{"formula": "Pnma LaLuO3(100) grown on Pm-3m NiAl(110)", "xc": "r2SCAN+rVV10", "remark": "this method missed its lab check", "out-of-plane ε_∞ of the film": 4.44}
{"formula": "I-42d AgInS2(110) on F-43m GaAs(110)", "xc": "DFT-HSE06", "remark": "not checked against measurements", "band offset VBM(AgInS2) − VBM(GaAs) [eV]": -0.91, "band offset CBM(AgInS2) − CBM(GaAs) [eV]": -0.79}
{"formula": "Pnma YCrO3(100)/Fm-3m K2S(110) heterojunction", "xc": "r2SCAN+rVV10 with HSE06 band edges", "band offset VBM(YCrO3) − VBM(K2S) [eV]": -0.24, "band offset CBM(YCrO3) − CBM(K2S) [eV]": 0.84}
{"formula": "crystalline Zr3Tl gate electrode on a-ZrO2", "xc": "DFT-r2SCAN", "remark": "a learned potential made the glass; this method failed its lab check", "effective work function of the metal on the dielectric [eV]": 3.537}